Simulation summary

orthorhombic VHfSiGe [Pmm2, no. 25]; MACE-MPA-0 (machine-learned potential) (remark: doubtful: it relaxed to a cell whose proportions differ from the given one's by over 8%); bulk modulus: 114 GPa
CdHg2Zn3S6 [Cm]; r2SCAN; mean distance from S to its 4 nearest neighbours: 2.452 Å
MnS2, sheet; PBE+D3(BJ) (remark: not the ground state); density of states within about 0.2 eV of the Fermi level: 0.327 states/eV per atom; spin polarisation near the Fermi level: -23.44 %; largest spin moment on one atom: 2.661 μB
PtS2, sheet, two layers, parallel, S over S; PBE+D3(BJ); binding energy of the two layers: 0.268 J/m²
face-centered cubic Pd; MS2 (remark: doubtful); density of states within about 0.4 eV of the Fermi level: 1.549 states/eV per atom
trigonal Hg2TeSe [P3m1, no. 156], 3/3 SL; PET-OMAD-S+D3(BJ) (machine-learned potential); volume: 30.5 Å³/atom
WSSe, freestanding sheet, 2L, parallel, top-layer S over bottom-layer W; MACE-MPA-0+D3(BJ) (machine-learned potential); binding energy of the two layers: 0.536 J/m²
hexagonal Co2Ru4WMo [P-6m2, no. 187], 1/1 SL; PBE; density of states within about 0.4 eV of the Fermi level: 1.171 states/eV per atom; spin polarisation near the Fermi level: -6.08 %; largest spin moment on one atom: 1.349 μB
monoclinic SnGe3S2Se2 [Pm, no. 6]; r2SCAN+rVV10 (remark: doubtful: it includes the strain energy of another functional's geometry); formation energy: -0.32 eV/atom
trigonal Hg2CdSTe2 [P3m1, no. 156]; Stillinger-Weber (force field); volume: 30.6 Å³/atom
orthorhombic Al2InN3 [Imm2, no. 44]; PET-MAD-S 1.6 (machine-learned potential); formation energy: -1.10 eV/atom
GaInS2, freestanding sheet; HSE06@PBE (remark: doubtful); ionization potential: 6.73 eV
tetragonal AgNaCl2 [P4/nmm, no. 129], 4/4 SL; PBE (remark: doubtful: it includes the strain energy of another functional's geometry); formation energy: -1.32 eV/atom
tetragonal NbTaY2O8 [P-4m2, no. 115], 1/1 SL; MACE-MPA-0 (machine-learned potential); volume: 15.3 Å³/atom
orthorhombic CdSeO4 [Cmcm, no. 63]; PBE; formation energy: -0.86 eV/atom [experimental value: CdSeO4 (phase not stated): formation enthalpy -151.3 kcal/mol (298 K)]
rhombohedral NbTaK2O6 [R3m, no. 160]; PBE; density: 5.621 g/cm³; mean distance to the nearest neighbour: 2.099 Å; lattice constant a: 5.715 Å; lattice constant c: 14.04 Å; mean distance from K to its 6 nearest neighbours: 2.826 Å